Computed values

the second transition state in the aqueous cleavage of the Si-O bond of Si(OH)3-OH by water (helped by H2SO4), 3 further explicit waters, etchant at 1 mol/L, its parts already together, associative path; at this point: H transfer by B3LYP-D4/C-PCM -> Si-O distance (bond to the leaving group) 1.921 Å, magnitude of the imaginary frequency 565 cm-1
intermediate in the aqueous cleavage of the Si-O bond of Si(CH2CH2CF3)(CH3)2-OSiH3 (a cluster model of a silylated oxide or low-k film) by acid hydrolysis with H3O⁺, 3 further explicit waters, etchant at 1 mol/L, associative path; at this point: adduct by B3LYP-D4/C-PCM -> Si-O distance (bond to the leaving group) 2.017 Å
gas-phase conversion of SiH$_{2}$ClOCH$_{3}$ to SiH$_{2}$(OCH$_{3}$)$_{2}$ via protonolysis by CH$_{3}$OH with release of HCl by ωB97X-D3(BJ) -> Si-O distance (new bond in the first product) 1.64 Å, Si-O Mayer bond order (new bond in the first product) 1.16, Hirshfeld charge on the Si in the first product 0.44 e, H-Cl distance (new bond in the second product) 1.28 Å, H-Cl Mayer bond order (new bond in the second product) 0.99
first intermediate in the aqueous cleavage of the Si-O bond of Si(OH)2-O in the ring Si(OH)2O(SiH2O)3 (a cluster model of SiO2) by HF2⁻ with NH4⁺, 3 further explicit waters, etchant at 1 mol/L, its parts already together, associative path; at this point: adduct by B3LYP-D4/C-PCM -> Si-O distance (bond to the leaving group) 1.686 Å, Si-F distance (new bond) 1.768 Å, angle between the new bond and the bond to the leaving group 89 degrees
first transition state in the aqueous cleavage of the Si-O bond of SiF3-OAl(OH)2(H2O) (a cluster model of a silicate of Al) by HF with H3O⁺, 3 further explicit waters, etchant at 1 mol/L, its parts already together, associative path; at this point: Si-F forms by B3LYP-D4/C-PCM -> Si-O distance (bond to the leaving group) 1.570 Å, magnitude of the imaginary frequency 190 cm-1, Si-F distance (forming bond) 2.258 Å, angle between the forming bond and the bond to the leaving group 86 degrees
gas-phase conversion of SiHCl$_{3}$ to SiHCl$_{2}$OC(CH$_{3}$)(O) via protonolysis by CH$_{3}$C(O)OH with release of HCl by ωB97X-D3(BJ) -> Si-O distance (new bond in the first product) 1.67 Å, Si-O Mayer bond order (new bond in the first product) 1.14, Hirshfeld charge on the Si in the first product 0.41 e, H-Cl distance (new bond in the second product) 1.28 Å, H-Cl Mayer bond order (new bond in the second product) 0.99
first intermediate in the aqueous cleavage of the Si-O bond of Si(OH)2-O in the ring Si(OH)2O(SiH2O)2 (a cluster model of strained SiO2) by HF with HCl, 3 further explicit waters, etchant at 1 mol/L, its parts already together, associative path; at this point: adduct by B3LYP-D4/C-PCM -> Si-O distance (bond to the leaving group) 1.658 Å, Si-F distance (new bond) 1.662 Å, angle between the new bond and the bond to the leaving group 96 degrees
third transition state in the aqueous cleavage of the Si-O bond of Si(CH3)(OH)2-OSi(OH)3 (a cluster model of a low-k organosilicate) by HF2⁻ with NH4⁺, 3 further explicit waters, etchant at 1 mol/L, its parts already together, associative path; at this point: H transfer by B3LYP-D4/C-PCM -> Si-O distance (bond to the leaving group) 1.897 Å, magnitude of the imaginary frequency 651 cm-1
second intermediate in the aqueous cleavage of the Si-O bond of Si(CH3)2(OH)-OH (a cluster model of a low-k organosilicate) by water, 3 further explicit waters, in pure water, associative path; at this point: adduct by B3LYP-D4/C-PCM -> Si-O distance (bond to the leaving group) 1.771 Å
saddle point on the gas-phase silylation path Ti(CH$_{3}$CH(CH$_{3}$)O)4 + Si$_{2}$H$_{6}$ → Ti(CH$_{3}$CH(CH$_{3}$)O)3(SiH$_{3}$) + SiH$_{3}$OCH(CH$_{3}$)$_{2}$, on the singlet surface by ωB97X-D3(BJ) -> Si-O distance (forming bond) 1.80 Å, Si-O Mayer bond order (forming bond) 0.67
first transition state in the aqueous cleavage of the Si-O bond of Si(OSiH3)(CH3)2-OSiH3 (a cluster model of a low-k organosilicate) by F⁻ with NH4⁺, 3 further explicit waters, etchant at 1 mol/L, its parts already together, associative path; at this point: Si-F forms by B3LYP-D4/C-PCM -> Si-O distance (bond to the leaving group) 1.693 Å, magnitude of the imaginary frequency 94 cm-1, Si-F distance (forming bond) 2.127 Å, angle between the forming bond and the bond to the leaving group 81 degrees
the third transition state in the aqueous cleavage of the Si-O bond of Si(OSiH3)F2-OSiH3 (a cluster model of SiO2) by acid hydrolysis with H3O⁺, 2 further explicit waters, etchant at 1 mol/L, associative path; at this point: Si-O breaks and H transfer by B3LYP-D4/C-PCM -> Si-O distance (bond to the leaving group) 2.255 Å, magnitude of the imaginary frequency 149 cm-1